| Compound | Space group | System | Functional | Remark | Result | expt. |
|---|---|---|---|---|---|---|
| Cd3ZnS3Se | R3m | - | revTPSS | - | harmonic average of the effective mass of holes over crystal directions 0.312 m₀ | - |
| HfZr2SiO8 | Cm | on the lattice of HfZr2TiO8 | GGA-PBEsol | doubtful | harmonic average of the effective mass of holes over crystal directions 7.657 m₀ | - |
| lead metasilicate | Pm-3m | biaxially strained by -1.6% in the (111) plane | PBE+SOC | - | harmonic average of the effective mass of holes over crystal directions 0.465 m₀ | - |
| 6H-silicon carbide | P6_3mc | - | GGA-PBE | - | harmonic average of the effective mass of holes over crystal directions 0.625 m₀ | hole mass 1 m_e (6H, p-type, Hall measurements) |
| B3BiAsSb | P3m1 | - | GGA-PBEsol | - | harmonic average of the effective mass of holes over crystal directions 0.195 m₀; Voigt–Reuss–Hill shear modulus 84.00 GPa; Hill-averaged Young's modulus 198.7 GPa; stiffness matrix element C11 223.6 GPa; stiffness matrix element C12 48.97 GPa | - |
| SrCaSn2O6 | Fm-3m | - | GGA-PBEsol | doubtful | harmonic average of the effective mass of holes over crystal directions 0.975 m₀ | - |
| Pb2ZrSnO6 | P4mm | - | DFT-LDA | - | harmonic average of the effective mass of holes over crystal directions 0.643 m₀; energy difference ΔE with respect to the P4/mmm phase -33.20 meV atom⁻¹ | - |
| rutile germanium dioxide | - | - | GLLB-SC | - | harmonic average of the effective mass of holes over crystal directions 1.612 m₀ | - |
| titanium dioxide | Fm-3m | in the unit cell of HfO2 | GGA-PBEsol | - | harmonic average of the effective mass of holes over crystal directions 0.576 m₀ | unstrained TiO2 (anatase, I41/amd): hole mass 0.8 m_e |
| Mg2Zn3S4Se | R3m | +4.5% [11-20] uniaxial strain, lateral dimensions fixed | GGA-PBE | - | harmonic average of the effective mass of holes over crystal directions 0.637 m₀; strain energy 11.88 meV atom⁻¹; tension-positive uniaxial stress 3.856 GPa | - |
| Ga4Al2P5As | Cm | biaxially strained by -1% in the (001) plane | r²SCAN | - | harmonic average of the effective mass of holes over crystal directions 0.337 m₀ | - |
| Ti2N2O | Cmc2_1 | - | r²SCAN | doubtful | harmonic average of the effective mass of holes over crystal directions 2.177 m₀ | - |
| Sc3InN4 | R-3m | - | LAK | - | harmonic average of the effective mass of holes over crystal directions 0.422 m₀ | - |
| ScAl3O6 | R3 | on the lattice of ScGa3O6 | GGA-PBE | doubtful | harmonic average of the effective mass of holes over crystal directions 1.858 m₀ | - |
| Ba2HfZrO6 | P4/mmm | at 4.5 GPa | GLLB-SC | doubtful | harmonic average of the effective mass of holes over crystal directions 1.453 m₀ | - |
| AlGaAsP | Pmm2 | biaxially strained by -1.2% in the (010) plane | r²SCAN+rVV10 | - | harmonic average of the effective mass of holes over crystal directions 0.250 m₀; strain energy 3.494 meV atom⁻¹; ⟨σ∥⟩ (tension positive) -2.204 GPa | - |
| WMoS3Se | - | 2D slab, -1.6% in-plane uniaxial strain perpendicular to the shortest lattice vector | DFT-LDA | - | harmonic average of the effective mass of holes over crystal directions 0.512 m₀ | - |
| MoSeTe | R3m | - | GGA-PBE | - | harmonic average of the effective mass of holes over crystal directions 1.057 m₀ | - |
| BaAl2ZrO6 | P4/mmm | in the unit cell of BaAl2TiO6 | SCAN | - | harmonic average of the effective mass of holes over crystal directions 1.879 m₀ | - |
| orthorhombic strontium stannate | Pnma | +2% uniaxial deformation along [010] | PBE+D3 | - | harmonic average of the effective mass of holes over crystal directions 2.148 m₀; strain energy 2.839 meV atom⁻¹; tension-positive uniaxial stress 3.492 GPa | - |
| InGa2P3 | Cm | - | r²SCAN | - | harmonic average of the effective mass of holes over crystal directions 0.288 m₀ | - |
| MgZnGa4O8 | F-43m | - | GGA-PBE | doubtful | harmonic average of the effective mass of holes over crystal directions 2.381 m₀ | - |
| Sb2AlFeO6 | Pmm2 | - | GGA-PBEsol | not the ground state; doubtful: the gap is so narrow that the bands may be inverted | harmonic average of the effective mass of holes over crystal directions 0.376 m₀ | - |
| Sr2ZrPbO6 | Fm-3m | - | GGA-PBE | doubtful | harmonic average of the effective mass of holes over crystal directions 1.200 m₀ | - |
| Lu2GaAlO6 | R3 | - | MS2 | doubtful | harmonic average of the effective mass of holes over crystal directions 1.975 m₀ | - |
| Cu2AlGaO4 | P-3m1 | - | GGA-PBE | doubtful | harmonic average of the effective mass of holes over crystal directions 3.687 m₀ | - |
| Pb6OSe5 | C2/m | - | GGA-PBE | - | harmonic average of the effective mass of holes over crystal directions 0.139 m₀ | - |
| CaCd2Zn3O6 | P3m1 | - | GGA-PBE | - | harmonic average of the effective mass of holes over crystal directions 0.515 m₀ | - |
| InGaScAlSe6 | R3 | - | GGA-PBEsol | - | harmonic average of the effective mass of holes over crystal directions 0.726 m₀ | - |
| natrite (sodium carbonate) | - | biaxially strained by -1.5% in the (001) plane | DFT-LDA | - | harmonic average of the effective mass of holes over crystal directions 2.706 m₀ | - |
| HfZrSi2N4O2 | P1 | - | LDA+U | - | harmonic average of the effective mass of holes over crystal directions 1.353 m₀ | - |
| Sc2BiSbSe4Te2 | - | 2D slab, ε_biax = -2% in plane | r²SCAN | - | harmonic average of the effective mass of holes over crystal directions 0.416 m₀ | - |